Simulation summary

crystal & case & functional & remark & IP [eV] \\
\hline
InGaSe2 & sheet & DFT (PBE) & doubtful & 5.98 \\
BiSb3Te6 & sheet & HSEsol & - & 5.50 \\
CdHgBr4 & sheet, +3.2% uniaxial strain in its plane, at right angles to a shortest lattice vector, other dimensions held & HSE06@PBE & - & 7.86 \\
CrCl3 & sheet, -1.5% biaxial strain in its plane & DFT (LDA) & - & 6.53 \\